Relaxed structures from a DFT study of interstitial H at the Ga core of the Lomer edge dislocation in GaAs (F-43m)

They can include metastable forms and reference structures, such as a clean host or a free molecule. Learned potentials proposed many of the starting structures, and made any amorphous part.

The defect in the dipole's cell (As280Ga280H, net moment 1 μB), relaxed in r2SCAN:
561
Lattice="19.9079 -20.1493 -2.0116 19.9108 20.1493 1.9971 0 0 16.0337" pbc="T T T"
Ga 19.908 -18.005 -0.008
As 21.983 -16.556 -0.009
As 18.052 -16.499 -0.007
Ga 24.417 -12.281 -0.01
Ga 20.434 -12.243 -0.008
Ga 16.538 -12.139 -0.007
Ga 12.626 -11.977 -0.005
As 26.494 -10.881 -0.011
As 22.447 -10.806 -0.009
As 10.612 -10.669 -0.004
As 14.633 -10.674 -0.006
As 18.525 -10.75 -0.007
Ga 8.629 -6.671 -0.003
Ga 12.597 -6.675 -0.006
Ga 16.506 -6.568 -0.008
Ga 20.386 -6.485 -0.009
Ga 24.394 -6.47 -0.01
Ga 28.482 -6.389 -0.011
Ga 32.571 -6.39 -0.012
As 10.615 -5.36 -0.006
As 6.726 -5.217 -0.002
As 14.509 -5.229 -0.008
As 18.373 -5.052 -0.011
As 22.334 -5.034 -0.01
As 26.372 -4.981 -0.009
As 34.681 -4.98 -0.014
As 30.527 -4.871 -0.011
Ga 11.837 -1.254 0.013
Ga 9.393 -1.217 0.009
Ga 15.785 -0.9 -0.038
Ga 5.517 -0.832 -0.006
Ga 19.742 -0.761 -0.011
Ga 1.513 -0.747 -0.002
Ga 23.759 -0.706 -0.009
Ga 37.303 -0.7 -0.015
Ga 27.82 -0.628 -0.011
Ga 33.235 -0.626 -0.012
As 19.532 -19.406 1.997
Ga 18.282 -15.088 1.998
Ga 22.23 -15.14 1.998
As 20.314 -13.66 1.999
As 24.313 -13.725 2
As 16.466 -13.513 1.998
Ga 18.531 -9.359 1.998
Ga 22.46 -9.365 1.997
Ga 26.499 -9.394 1.996
Ga 10.612 -9.329 2.001
Ga 14.625 -9.331 1.999
As 8.604 -8.011 2.001
As 12.622 -8.013 1.999
As 16.578 -7.932 1.999
As 20.476 -7.903 1.997
As 24.468 -7.929 1.996
As 28.509 -7.886 1.994
Ga 10.614 -4.034 2
Ga 6.839 -3.856 2.001
Ga 14.406 -3.879 1.999
Ga 18.202 -3.651 1.997
Ga 22.16 -3.605 1.996
Ga 26.244 -3.524 1.995
Ga 34.815 -3.522 1.991
Ga 30.529 -3.372 1.993
As 8.794 -2.508 2
As 12.455 -2.53 2
As 16.152 -2.251 1.998
As 5.105 -2.218 2.003
As 20.079 -2.161 1.997
As 24.082 -2.124 1.997
As 36.977 -2.12 1.989
As 28.234 -2.021 1.994
As 32.822 -2.02 1.992
Ga 13.804 1.579 1.999
Ga 7.938 1.915 2.002
Ga 3.963 2.095 2.004
Ga 17.324 2.071 1.997
Ga 21.249 2.136 1.997
Ga 25.141 2.208 1.995
Ga 35.915 2.209 1.991
H 11.227 2.325 2
Ga 28.796 2.677 1.995
Ga 32.255 2.677 1.991
As 10.104 3.362 2.001
As 6.094 3.504 2.002
As 15.175 3.525 1.998
As 19.178 3.597 1.998
As 23.094 3.653 1.996
As 26.778 3.936 1.995
As 34.273 3.935 1.991
As 30.525 4.278 1.993
Ga 8.582 7.74 2.001
Ga 12.623 7.719 2
Ga 16.707 7.868 1.999
Ga 20.699 7.908 1.997
Ga 24.596 8.012 1.996
Ga 28.509 8.173 1.994
As 10.61 9.239 2
As 14.625 9.254 2
As 18.683 9.339 1.998
As 22.609 9.401 1.996
As 26.502 9.476 1.995
Ga 24.64 13.591 1.995
Ga 16.75 13.679 1.999
Ga 20.762 13.674 1.997
As 18.811 15.119 1.998
As 22.777 15.111 1.996
Ga 19.931 -18.004 4
As 22.025 -16.564 4
As 18.067 -16.5 4.002
Ga 24.418 -12.278 4.006
Ga 20.435 -12.242 4.003
Ga 16.539 -12.139 4.003
Ga 12.626 -11.977 4.004
As 26.492 -10.875 4.006
As 22.447 -10.805 4.003
As 10.612 -10.669 4.005
As 14.633 -10.674 4.004
As 18.526 -10.75 4.003
Ga 8.63 -6.671 4.006
Ga 12.597 -6.674 4.004
Ga 16.506 -6.568 4.005
Ga 20.387 -6.484 4.003
Ga 24.395 -6.47 4.001
Ga 28.483 -6.389 3.999
Ga 32.571 -6.39 3.997
As 10.615 -5.359 4.006
As 6.726 -5.217 4.005
As 14.509 -5.229 4.007
As 18.373 -5.052 4.006
As 22.334 -5.033 4.001
As 26.372 -4.981 4.001
As 34.682 -4.98 3.995
As 30.527 -4.87 3.998
Ga 11.837 -1.254 3.987
Ga 9.394 -1.216 3.991
Ga 15.786 -0.9 4.035
Ga 5.517 -0.832 4.012
Ga 19.742 -0.76 4.004
Ga 1.513 -0.747 4.01
Ga 23.759 -0.706 4.002
Ga 37.303 -0.7 3.994
Ga 27.82 -0.628 3.999
Ga 33.235 -0.626 3.997
As 7.706 0.521 4.012
As 3.646 0.69 4.011
As 17.609 0.675 4.011
As 21.621 0.739 4.005
As 25.634 0.827 4.001
As 35.423 0.827 3.996
As 29.283 1.34 3.999
As 31.768 1.34 3.996
Ga 6.352 4.921 4.02
Ga 14.84 4.919 4.04
Ga 18.898 5.009 4.008
Ga 22.852 5.062 4.001
Ga 26.681 5.306 4
Ga 34.365 5.306 3.996
Ga 30.523 5.576 3.998
As 12.637 6.199 3.999
As 8.523 6.257 4.027
As 16.802 6.414 4.006
As 20.816 6.488 4.002
As 24.667 6.637 4.001
As 28.515 6.84 3.999
As 32.53 6.84 3.997
Ga 10.615 10.746 4.007
Ga 14.635 10.747 4.005
Ga 18.679 10.786 4.002
Ga 22.608 10.795 4.001
Ga 26.513 10.82 3.999
As 16.668 12.217 4.003
As 24.562 12.222 3.999
As 12.63 12.261 4.005
As 20.664 12.25 4.001
Ga 22.965 16.522 4.001
Ga 18.995 16.551 4.002
As 21.077 17.998 4.001
As 13.589 0.434 4.087
Ga 10.535 4.714 4.094
As 19.541 -19.404 6.005
Ga 18.289 -15.088 6.006
Ga 22.247 -15.14 6.004
As 20.325 -13.665 6.006
As 24.336 -13.738 6.004
As 16.471 -13.515 6.006
Ga 18.531 -9.359 6.008
Ga 22.46 -9.364 6.008
Ga 26.499 -9.392 6.009
Ga 10.612 -9.328 6.009
Ga 14.624 -9.331 6.008
As 8.604 -8.011 6.011
As 12.621 -8.013 6.009
As 16.578 -7.933 6.009
As 20.475 -7.903 6.008
As 24.468 -7.927 6.007
As 28.51 -7.886 6.003
Ga 10.613 -4.021 6.006
Ga 6.844 -3.853 6.006
Ga 14.388 -3.868 6.008
Ga 18.199 -3.65 6.016
Ga 22.156 -3.602 6.005
Ga 26.242 -3.523 6.005
Ga 34.815 -3.522 6
Ga 30.529 -3.371 6.002
As 8.793 -2.496 5.999
As 12.444 -2.507 6.008
As 16.147 -2.254 6.041
As 5.106 -2.218 6.015
As 20.073 -2.158 6.01
As 24.079 -2.123 6.007
As 36.978 -2.12 5.999
As 28.232 -2.021 6.003
As 32.823 -2.02 6.001
Ga 8.145 1.908 6.011
Ga 13.082 1.935 6.025
Ga 4.027 2.095 6.013
Ga 17.214 2.088 6.01
Ga 21.213 2.142 6.006
Ga 25.128 2.209 6.004
Ga 35.924 2.21 5.999
Ga 28.792 2.677 6.003
Ga 32.257 2.677 6
As 10.607 3.096 6.008
As 6.215 3.47 6.014
As 15.023 3.466 6.02
As 19.116 3.584 6.009
As 23.072 3.65 6.005
As 26.771 3.935 6.004
As 34.277 3.934 6
As 30.524 4.276 6.002
Ga 8.576 7.746 6.031
Ga 12.629 7.715 6.011
Ga 16.712 7.868 6.011
Ga 20.701 7.909 6.007
Ga 24.597 8.012 6.005
Ga 28.509 8.173 6.003
As 10.612 9.237 6.01
As 14.628 9.254 6.008
As 18.686 9.342 6.007
As 22.61 9.402 6.005
As 26.503 9.476 6.004
Ga 24.64 13.591 6.003
Ga 16.75 13.679 6.007
Ga 20.763 13.674 6.006
As 18.811 15.119 6.006
As 22.777 15.111 6.005
Ga 19.937 -18.003 8.009
As 22.032 -16.564 8.007
As 18.071 -16.501 8.01
Ga 24.428 -12.285 8.007
Ga 20.439 -12.244 8.01
Ga 16.541 -12.14 8.01
Ga 12.627 -11.978 8.012
As 26.508 -10.89 8.006
As 18.528 -10.752 8.01
As 22.454 -10.811 8.008
As 10.612 -10.67 8.013
As 14.633 -10.676 8.012
Ga 8.63 -6.667 8.014
Ga 12.594 -6.671 8.012
Ga 16.499 -6.564 8.012
Ga 20.383 -6.482 8.013
Ga 24.391 -6.465 8.008
Ga 28.483 -6.388 8.007
Ga 32.572 -6.389 8.005
As 10.613 -5.352 8.012
As 6.727 -5.214 8.011
As 14.503 -5.224 8.014
As 18.368 -5.051 8.019
As 22.33 -5.03 8.01
As 26.371 -4.98 8.009
As 34.682 -4.98 8.004
As 30.528 -4.87 8.006
Ga 9.393 -1.231 8.011
Ga 11.828 -1.233 8.012
Ga 5.536 -0.823 8.016
Ga 15.693 -0.823 8.016
Ga 1.523 -0.744 8.017
Ga 19.713 -0.748 8.01
Ga 23.746 -0.702 8.01
Ga 37.308 -0.699 8.002
Ga 27.814 -0.626 8.007
Ga 33.238 -0.625 8.005
As 7.737 0.529 8.017
As 13.485 0.528 8.014
As 3.663 0.694 8.018
As 17.569 0.69 8.014
As 21.6 0.743 8.011
As 25.625 0.828 8.008
As 35.427 0.828 8.004
As 29.281 1.34 8.008
As 31.767 1.34 8.004
Ga 10.614 4.633 8.018
Ga 6.392 4.914 8.018
Ga 14.835 4.919 8.021
Ga 18.892 5.009 8.013
Ga 22.848 5.062 8.009
Ga 26.68 5.306 8.008
Ga 34.368 5.305 8.004
Ga 30.524 5.575 8.006
As 8.575 6.211 8.013
As 12.65 6.207 8.013
As 16.801 6.411 8.013
As 20.813 6.486 8.01
As 24.666 6.635 8.009
As 28.515 6.839 8.007
As 32.532 6.839 8.005
Ga 10.617 10.744 8.015
Ga 14.636 10.747 8.013
Ga 18.68 10.787 8.011
Ga 22.609 10.795 8.01
Ga 26.513 10.821 8.008
As 16.669 12.217 8.011
As 24.563 12.223 8.008
As 12.632 12.261 8.013
As 20.666 12.251 8.01
Ga 22.965 16.522 8.01
Ga 18.996 16.551 8.011
As 21.078 17.999 8.011
As 19.541 -19.404 10.012
Ga 18.289 -15.089 10.014
Ga 22.247 -15.141 10.011
As 20.325 -13.665 10.013
As 24.336 -13.738 10.01
As 16.47 -13.516 10.014
Ga 18.529 -9.359 10.013
Ga 22.461 -9.366 10.01
Ga 26.499 -9.392 10.003
Ga 10.611 -9.328 10.017
Ga 14.622 -9.33 10.015
As 8.605 -8.008 10.018
As 12.619 -8.012 10.016
As 16.575 -7.933 10.015
As 20.476 -7.906 10.012
As 24.467 -7.927 10.009
As 28.51 -7.886 10.009
Ga 10.614 -4.021 10.017
Ga 6.84 -3.857 10.018
Ga 14.386 -3.861 10.016
Ga 18.174 -3.628 10.014
Ga 22.147 -3.599 10.013
Ga 26.238 -3.521 10.012
Ga 34.816 -3.521 10.008
Ga 30.528 -3.37 10.01
As 8.788 -2.505 10.017
As 12.442 -2.505 10.017
As 5.111 -2.215 10.02
As 16.117 -2.219 10.015
As 20.062 -2.152 10.014
As 24.072 -2.121 10.014
As 36.98 -2.12 10.006
As 28.229 -2.02 10.011
As 32.824 -2.02 10.009
Ga 8.168 1.912 10.019
Ga 13.049 1.916 10.016
Ga 4.039 2.099 10.021
Ga 17.19 2.1 10.014
Ga 21.203 2.145 10.014
Ga 25.123 2.21 10.012
Ga 35.926 2.21 10.008
Ga 28.791 2.678 10.012
Ga 32.257 2.677 10.008
As 10.611 3.102 10.018
As 6.229 3.469 10.019
As 14.997 3.464 10.016
As 19.106 3.583 10.015
As 23.067 3.649 10.013
As 26.769 3.934 10.012
As 34.278 3.933 10.008
As 30.524 4.276 10.01
Ga 8.597 7.716 10.018
Ga 12.631 7.718 10.017
Ga 16.712 7.866 10.016
Ga 20.7 7.908 10.014
Ga 24.596 8.012 10.013
Ga 28.509 8.172 10.011
As 10.615 9.235 10.017
As 14.631 9.255 10.017
As 18.686 9.341 10.015
As 22.61 9.401 10.013
As 26.503 9.476 10.012
Ga 24.642 13.593 10.011
Ga 16.75 13.679 10.016
Ga 20.763 13.675 10.015
As 18.812 15.119 10.015
As 22.778 15.111 10.014
Ga 19.931 -18.004 12.017
As 22.025 -16.564 12.015
As 18.067 -16.501 12.018
Ga 24.418 -12.279 12.008
Ga 20.435 -12.243 12.015
Ga 16.538 -12.139 12.017
Ga 12.626 -11.977 12.02
As 26.492 -10.875 12.006
As 18.525 -10.751 12.017
As 22.447 -10.807 12.014
As 10.612 -10.669 12.021
As 14.632 -10.675 12.018
Ga 8.63 -6.668 12.022
Ga 12.594 -6.671 12.019
Ga 16.5 -6.565 12.018
Ga 20.384 -6.484 12.013
Ga 24.393 -6.469 12.013
Ga 28.482 -6.389 12.013
Ga 32.571 -6.39 12.013
As 10.613 -5.353 12.022
As 6.726 -5.214 12.025
As 14.503 -5.225 12.018
As 18.369 -5.052 12.009
As 22.331 -5.033 12.014
As 26.37 -4.981 12.015
As 34.682 -4.98 12.012
As 30.527 -4.871 12.014
Ga 9.393 -1.231 12.023
Ga 11.828 -1.233 12.022
Ga 5.536 -0.823 12.023
Ga 15.693 -0.823 12.014
Ga 1.523 -0.744 12.024
Ga 19.712 -0.748 12.017
Ga 23.746 -0.702 12.018
Ga 37.308 -0.699 12.01
Ga 27.814 -0.626 12.015
Ga 33.237 -0.625 12.013
As 7.737 0.529 12.021
As 13.485 0.527 12.018
As 3.663 0.694 12.023
As 17.569 0.69 12.014
As 21.6 0.743 12.018
As 25.625 0.828 12.016
As 35.427 0.828 12.012
As 29.281 1.34 12.016
As 31.767 1.34 12.012
Ga 10.614 4.633 12.017
Ga 6.392 4.914 12.02
Ga 14.835 4.918 12.01
Ga 18.892 5.009 12.017
Ga 22.848 5.062 12.017
Ga 26.68 5.306 12.016
Ga 34.368 5.305 12.012
Ga 30.523 5.575 12.014
As 8.575 6.211 12.022
As 12.65 6.207 12.021
As 16.801 6.411 12.019
As 20.813 6.486 12.017
As 24.666 6.635 12.016
As 28.515 6.839 12.015
As 32.532 6.839 12.013
Ga 10.617 10.744 12.02
Ga 14.636 10.747 12.021
Ga 18.68 10.787 12.018
Ga 22.611 10.796 12.017
Ga 26.514 10.822 12.016
As 16.669 12.217 12.02
As 24.564 12.225 12.016
As 12.632 12.261 12.021
As 20.666 12.25 12.018
Ga 22.969 16.524 12.018
Ga 18.998 16.552 12.019
As 21.081 18 12.018
As 19.532 -19.406 14.02
Ga 18.282 -15.089 14.022
Ga 22.23 -15.14 14.018
As 20.314 -13.661 14.02
As 24.313 -13.725 14.014
As 16.466 -13.514 14.022
Ga 18.531 -9.36 14.021
Ga 22.459 -9.365 14.019
Ga 26.499 -9.394 14.016
Ga 30.522 -9.404 14.016
Ga 10.612 -9.329 14.025
Ga 14.623 -9.331 14.023
As 8.604 -8.011 14.025
As 12.621 -8.013 14.023
As 16.577 -7.933 14.021
As 20.475 -7.903 14.019
As 24.468 -7.929 14.019
As 28.509 -7.886 14.018
Ga 10.614 -4.021 14.027
Ga 6.844 -3.853 14.03
Ga 14.388 -3.868 14.024
Ga 18.199 -3.651 14.012
Ga 22.156 -3.604 14.019
Ga 26.242 -3.524 14.019
Ga 34.815 -3.522 14.016
Ga 30.528 -3.371 14.018
As 8.793 -2.496 14.035
As 12.444 -2.507 14.026
As 16.147 -2.255 13.988
As 5.106 -2.218 14.024
As 20.074 -2.159 14.016
As 24.079 -2.124 14.02
As 36.978 -2.12 14.014
As 28.232 -2.021 14.018
As 32.823 -2.02 14.017
Ga 8.145 1.908 14.026
Ga 13.082 1.935 14.007
Ga 4.027 2.095 14.028
Ga 17.214 2.088 14.018
Ga 21.213 2.142 14.022
Ga 25.128 2.209 14.021
Ga 35.924 2.21 14.016
Ga 28.792 2.677 14.02
Ga 32.257 2.677 14.016
As 10.607 3.096 14.026
As 6.215 3.47 14.023
As 15.023 3.466 14.011
As 19.116 3.584 14.022
As 23.072 3.65 14.021
As 26.771 3.935 14.02
As 34.277 3.934 14.016
As 30.524 4.276 14.018
Ga 8.576 7.746 14.004
Ga 12.629 7.715 14.023
Ga 16.712 7.868 14.021
Ga 20.701 7.91 14.02
Ga 24.597 8.013 14.02
Ga 28.509 8.173 14.019
As 10.612 9.237 14.024
As 14.628 9.254 14.026
As 18.686 9.341 14.022
As 22.611 9.402 14.02
As 26.503 9.477 14.019
Ga 24.642 13.593 14.022
Ga 16.75 13.679 14.024
Ga 20.763 13.674 14.022
As 18.812 15.119 14.023
As 22.777 15.111 14.02
As 13.589 0.433 15.944
Ga 10.534 4.714 15.94
As 7.706 0.521 16.026
As 3.646 0.69 16.03
As 17.609 0.674 16.016
As 21.621 0.739 16.024
As 25.634 0.827 16.024
As 35.423 0.827 16.019
As 29.283 1.34 16.024
As 31.768 1.34 16.021
Ga 6.352 4.92 16.017
Ga 14.839 4.919 15.99
Ga 18.898 5.009 16.022
Ga 22.852 5.062 16.024
Ga 26.681 5.306 16.024
Ga 34.364 5.306 16.02
Ga 30.523 5.576 16.022
As 12.637 6.199 16.034
As 8.523 6.256 16.008
As 16.802 6.414 16.027
As 20.816 6.488 16.024
As 24.667 6.637 16.024
As 28.515 6.84 16.023
As 32.53 6.84 16.021
Ga 14.635 10.747 16.029
Ga 18.679 10.786 16.027
Ga 22.609 10.795 16.026
Ga 26.513 10.821 16.024
As 16.668 12.217 16.028
As 20.665 12.25 16.026
As 24.562 12.222 16.025
As 12.63 12.261 16.029
Ga 22.965 16.521 16.024
Ga 18.996 16.551 16.027
As 21.078 17.999 16.025
